Calculated properties

Q: What does PET-OMat-S (machine-learned potential) give for CdZnSSe (P3m1)?
A: The bulk modulus K is 52 GPa.